Computed values

At the HSE06 level, a S–Bi defect pair (S_Ge–Bi_Ge) in diamond-cubic germanium (measured cell parameters, net charge 0, electron spin 1/2, defect symmetry close to Cs) (remark: this charge is never the stable one; sensitive to the k-mesh) shows a net spin on all the Bi atoms of 0.02 electrons, a net spin on all the Ge atoms of 0.85 electrons and a net spin on all the S atoms of 0.13 electrons.
At the PBEsol on HSE06 geometries level, Ti-site Bi (Bi_Ti) in anatase titanium dioxide (I4_1/amd) (charge state 0, S = 1/2, approximately D2d symmetry) (remark: this charge is never the stable one) shows a net spin on all the Bi atoms of 0.18 electrons, a net spin on all the O atoms of 0.64 electrons and a net spin on all the Ti atoms of 0.18 electrons.